Simulation summary

Compound, Symmetry, Functional, Result
C10H9N3O4, "P-1, triclinic", r2SCAN+rVV10, effective mass of holes at 8° to the a-axis 9.9 mₑ; hole effective mass at 9° from the c* axis 20 mₑ; mh* (13° from b) 50 mₑ
Sm(NO3)3·6H2O, "P-1, triclinic", r2SCAN+rVV10, mh* (3° from b) 15 mₑ
CsUPuO6, "Imma, orthorhombic", r²SCAN, "m*h,a 3.5 mₑ; hole effective mass along the c axis 7.2 mₑ; hole mass along the b-axis 8.6 mₑ"
Cs2CuMnBr6, "P4/nmm, tetragonal", r2SCAN+U+rVV10, hole effective mass in the ab plane 1.1 mₑ; hole effective mass along the c axis 0.43 mₑ
C35H30BrFN4O4, "P1, triclinic", r2SCAN+rVV10, effective mass of holes at 4° to the a-axis 8.4 mₑ
BaSrZr2O6, "P4/mmm, tetragonal", r²SCAN, hole effective mass in the ab plane 2.0 mₑ; hole effective mass along the c axis 2.0 mₑ
CsRbBeF4, P21/m, r²SCAN, hole mass along the b-axis 3.6 mₑ; valence-band hole effective mass at an angle of 29° to the reciprocal axis a* 45 mₑ
C12H10N2S2, "P21, monoclinic", r2SCAN+rVV10, "hole mass along the b-axis 3.2 mₑ; m*h,a 11 mₑ; out-of-plane hole effective mass (⊥ ab) 28 mₑ"
RbSeH, "P21/m, monoclinic", r2SCAN+rVV10, hole effective mass mh* at 19° to the [101] axis 1.6 mₑ; hole effective mass mh* at 5° to the [10−1] axis 1.6 mₑ; hole mass along the b-axis 1.8 mₑ
orthorhombic zinc tantalate, -, r²SCAN, "m*h,a 1.2 mₑ; hole effective mass along the c axis 4.2 mₑ; hole mass along the b-axis 5.6 mₑ"
C7H7MgNO6, "C2/c, monoclinic", r2SCAN+rVV10, "hole mass along the b-axis 2.7 mₑ; m*h,a 5.7 mₑ"
C15H18ClNO4S, "P21, monoclinic", r2SCAN+rVV10, "hole mass along the b-axis 4.5 mₑ; m*h,a 12 mₑ"
KGaSiO4, "P31c, trigonal", r²SCAN, hole effective mass in the ab plane 7.8 mₑ; hole effective mass along the c axis 1.8 mₑ
TiBr2F, "Immm, orthorhombic", r2SCAN+U+rVV10, "m*h,a 1.1 mₑ; hole effective mass along the c axis 3.5 mₑ; hole mass along the b-axis 43 mₑ"
francisite (BiCu3O2(SeO3)2Cl), -, r2SCAN+rVV10, "hole mass along the b-axis 1.1 mₑ; m*h,a 3.2 mₑ; hole effective mass along the c axis 12 mₑ"
Ba2MgSb2, "Ibam, orthorhombic", r2SCAN+rVV10, "hole effective mass along the c axis 0.31 mₑ; hole mass along the b-axis 0.49 mₑ; m*h,a 1.0 mₑ"
B18H16S2, "P21/c, monoclinic", r2SCAN+rVV10, valence-band hole effective mass at an angle of 29° to the reciprocal axis a* 5.6 mₑ; hole mass along the b-axis 9.1 mₑ; hole effective mass mh* at 9° to the [10−1] axis 20 mₑ
C16H10O4, P21/c, r2SCAN+rVV10, hole mass along the b-axis 1.4 mₑ; hole effective mass along the c axis 1.5 mₑ; hole effective mass along a* 5.0 mₑ
Rb4BrClF2, "Imma, orthorhombic", r2SCAN+rVV10, "m*h,a 1.2 mₑ"
CsK2BiCl6, "C2/c, monoclinic", r2SCAN+rVV10, "out-of-plane hole effective mass (⊥ ab) 4.2 mₑ; m*h,a 13 mₑ; hole mass along the b-axis 17 mₑ"
RbLiSeO3·2H2O, P1, r²SCAN, effective mass of holes at 2° to the a-axis 1.7 mₑ; hole effective mass mh* at 12° to the [01−1] axis 23 mₑ
Ti2GeO6, "Ibam, orthorhombic", r²SCAN, "hole effective mass along the c axis 4.2 mₑ; hole mass along the b-axis 4.3 mₑ; m*h,a 17 mₑ"
AmP3O9, "C2221, orthorhombic", r²SCAN, hole effective mass along the c axis 34 mₑ; hole mass along the b-axis 49 mₑ
NaLi2ICl6, P1, r2SCAN+rVV10, valence-band hole effective mass at an angle of 24° to the reciprocal axis a* 1.7 mₑ; hole effective mass mh* at 8° to the [111] axis 6.3 mₑ; hole effective mass mh* at 20° to the [01−1] axis 17 mₑ
C16H6Cu2N16, P21/c, r2SCAN+rVV10, hole effective mass along the c axis 22 mₑ; hole mass along the b-axis 34 mₑ; hole effective mass along a* 38 mₑ
Pb2Ge(SeO3)4, "P21/c, monoclinic", r²SCAN, hole mass along the b-axis 2.2 mₑ; effective mass of holes at 2° to the a-axis 2.5 mₑ; hole effective mass at 2° from the c* axis 14 mₑ
KSr2SbCl8, P2/m, r2SCAN+rVV10, hole effective mass at 5° from the c* axis 1.1 mₑ; effective mass of holes at 5° to the a-axis 1.7 mₑ; hole mass along the b-axis 15 mₑ
FeS, Cmme, r2SCAN+rVV10, "hole mass along the b-axis 1.2 mₑ; m*h,a 1.2 mₑ; hole effective mass along the c axis 45 mₑ"
Mn3Pa2O8, "C2/m, monoclinic", r2SCAN+U, hole effective mass mh* at 25° to the [101] axis 8.2 mₑ; hole effective mass mh* at 18° to the [10−1] axis 11 mₑ; hole mass along the b-axis 12 mₑ
calcium oxide (CaO), "Cmcm, orthorhombic", r²SCAN, "hole effective mass along the c axis 0.43 mₑ; hole mass along the b-axis 3.3 mₑ; m*h,a 3.7 mₑ"
RbLiNpSe3, "P21/m, monoclinic", r2SCAN+rVV10, hole mass along the b-axis 1.5 mₑ; effective mass of holes in the [101] direction 1.9 mₑ
RaAlH5, Pna21, r²SCAN, "hole mass along the b-axis 0.60 mₑ; m*h,a 0.90 mₑ; hole effective mass along the c axis 1.1 mₑ"